Simulation summary

According to r²SCAN, tetragonal Y₂Ag₃ [No. 139] has a formation energy of -0.31 eV per atom.
At the HSE06 level, tetragonal SrTaO₃ [No. 127] shows a formation energy of -2.90 eV per atom.
At the HSE06 level, triclinic Pb₄CdHgS₄Se₂ [No. 1] shows a formation energy of -0.50 eV per atom.
According to PBEsol, Sc2CoAg [P4/mmm] has a formation energy of -0.35 eV per atom.
At the PBEsol level, tetragonal TiPd₂ [No. 139] shows a formation energy of -0.64 eV per atom.
At the rev-vdW-DF2 level, orthorhombic AgSn₂ [No. 58] (remark: doubtful: it includes the strain energy of another functional's geometry) shows a formation energy of 0.16 eV per atom.
According to RPA@r2SCAN, rhombohedral Hf₂SnN [No. 166] has a formation energy of -0.97 eV per atom.
According to optB88-vdW, rhombohedral Ti₃O [No. 167] (remark: doubtful: it includes the strain energy of another functional's geometry) has a formation energy of -1.54 eV per atom.
At the HSE06 level, cubic ZrAgZn₂ [No. 225] shows a formation energy of -0.16 eV per atom.
According to PBEsol, La2Co3Ni [R-3m] has a formation energy of -0.12 eV per atom.
According to PBEsol, hexagonal LaIrGe [No. 187] has a formation energy of -0.76 eV per atom.
According to SG4, trigonal K₂SnF₆ [No. 162] has a formation energy of -2.67 eV per atom.
According to PET-OMAD-S (machine-learned potential), orthorhombic Mg₃ZnSe₂Te₂ [No. 38] has a formation energy of -0.87 eV per atom.
According to TM, tetragonal RhNi₂Zn₃ [No. 123] has a formation energy of -0.33 eV per atom.
According to HSE06, monoclinic NaC₂N₂Br [No. 12] has a formation energy of 0.15 eV per atom.
According to PBEsol, trigonal CsTiO₆Cl [No. 149] has a formation energy of -1.07 eV per atom.